Calculated properties

| formula | space group | case | method | remark | result | expt. |
|---|---|---|---|---|---|---|
| ScAgSe2 | C2/m | - | r2SCAN meta-GGA | - | density 5.914 g/cm³; mean distance to the nearest neighbour 2.761 Å; lattice constant a 6.754 Å; lattice constant b 3.899 Å; lattice constant c 6.627 Å; β of the conventional cell 90.11 ° | ScAgSe2 (orthorhombic, AgErSe2 type, P212121): density 5.33 g/cm³ (X-ray density) |
| ScCdPd4 | F-43m | at the lattice parameters of ScCdNi4 | HSE06 hybrid DFT | - | density of states within about 0.2 eV of the Fermi level 0.265 states/eV per atom | - |
| HfTi2S6 | P-31m | - | rVV10 | - | volume 20.7 Å³/atom | - |
| HfZrPb | P4/nmm | at the lattice parameters of HfZrSn | MACE-MPA-0 (machine-learned potential) | without LO-TO splitting | highest zone-center phonon frequency 172 cm-1 | - |
| AgCuIn2Te4 | I-42m | biaxially strained by -1% in the (001) plane | GGA-PBEsol | without LO-TO splitting | highest zone-center phonon frequency 180 cm-1 | - |
| WV2 | Fd-3m | at the lattice parameters of TaV2 | GGA-PBEsol | - | density of states within about 0.2 eV of the Fermi level 0.557 states/eV per atom | - |
| Ta3Pd2 | I4/mmm | -1% biaxial strain in the (001) plane | r²SCAN-L | - | volume 16.8 Å³/atom | - |
| iron(II) sulfide (FeS) | P4/nmm | uniaxial [100] strain of +2% | rVV10 | - | computed band gap 0.00 eV | unstrained FeS (phase not stated): band gap 0.1 eV |
| Cd2OSe | Pnma | - | r2SCAN meta-GGA | without LO-TO splitting | highest zone-center phonon frequency 484 cm-1 | - |
| BaIn2PbO6 | R-3 | - | GGA-PBEsol | - | static dielectric constant 11.1 | - |
| Ti2FeAl3 | R-3m | - | GGA-PBEsol | - | volume 14.6 Å³/atom | - |
| Sc2BiAs | R-3m | - | HSE06 hybrid DFT | - | computed band gap 0.00 eV | - |
| LuAuOSe | Cmme | - | HSE06 hybrid DFT | without LO-TO splitting | highest zone-center phonon frequency 515 cm-1 | - |
| LuScSi2O7 | C2 | - | HSE06 hybrid DFT | doubtful: it includes the strain energy of another functional's geometry | energy of mixing from Sc2Si2O7 and Lu2Si2O7 in the C2/m structure 1.179 meV/atom | - |
| Ba2Sr2AsSbBr2 | P2/m | - | MACE-MPA-0 (machine-learned potential) | - | lowest optical phonon at the zone centre (negative if imaginary) -25.15 cm⁻¹ | - |
| Rb2Zn2H4ClF | I4/mmm | - | SG4 | - | computed band gap 0.00 eV | - |
| kesterite copper cadmium germanium sulfide | - | - | r²SCAN+rVV10 | - | hole mass (harmonic mean over directions) 0.353 m_e | - |
| Na3Ba2CaP2Bi | Amm2 | - | r²SCAN+D4 | - | mean electron effective mass 0.41 m_e | - |
| ordered CaS0.75Se0.25 | P4/mmm | - | GGA-PBEsol | - | lowest optical phonon at the zone centre (negative if imaginary) 73.25 cm⁻¹; mean lattice thermal conductivity at 300 K 12.98 W/(m K); lattice thermal conductivity across the c axis at 300 K 15.21 W/(m K); lattice thermal conductivity along the c axis at 300 K 8.502 W/(m K); mean lattice thermal conductivity at 300 K with a single isotope of each element 13.64 W/(m K) | - |
| BaMg3Te4 | P4/mmm | - | r2SCAN meta-GGA | - | formation energy -1.11 eV/atom | - |
| Cs4AuHCl2 | P2/m | +1% uniaxial strain along [010] | HSE06 hybrid DFT | - | lattice constant a 8.618 Å; lattice constant b 5.018 Å; lattice constant c 8.611 Å; density 3.788 g/cm³; mean distance to the nearest neighbour 3.481 Å; shortest distance from Au to its first shell of neighbours 3.579 Å | - |
| Rb5AuI4 | I4/mmm | +1.5% biaxial strain in the (001) plane | AM05 | - | energy relative to the unstrained cell 1.399 meV/atom; mean in-plane stress, positive in tension 0.300 GPa | - |
| cadmium cyanamide (CdCN2) | R-3m | uniaxial [11-20] strain of -1.5% | BLYP | - | computed smallest direct gap 2.274 eV | - |
| spinel cadmium aluminate | Fd-3m | - | GGA-PBEsol | - | static dielectric constant 9.6 | - |
| V2Rh3 | Immm | P = 12 GPa | r2SCAN meta-GGA | - | density of states within about 0.2 eV of the Fermi level 0.928 states/eV per atom | - |
| NaOsF6 | R-3 | - | HSE06 hybrid DFT | - | largest spin moment on one atom 1.724 μB | - |
| SrPtAl3 | I4mm | - | BLYP | - | density of states within about 0.2 eV of the Fermi level 0.464 states/eV per atom | - |
| CsLaIn2I6 | R3 | biaxially strained by -0.8% in the (0001) plane | GGA-PBEsol | - | computed band gap 1.89 eV | - |
| ZnHfO3 | R3c | - | r²SCAN+D3(BJ) | without LO-TO splitting | highest zone-center phonon frequency 765 cm-1 | - |
| magnesium cyanamide (MgCN2) | R-3m | uniaxial [0001] strain of +0.5% | HSE06 hybrid DFT | - | mean transverse strain -0.147 % | - |
| K2CdBr2Cl2 | C2/m | -0.75% biaxial strain in the (001) plane | r2SCAN meta-GGA | - | volume 30.4 Å³/atom | - |
| manganese metasilicate (MnSiO3) | Pmma | at the lattice parameters of CuSiO3 | B1WC | - | largest spin moment on one atom 4.511 μB | - |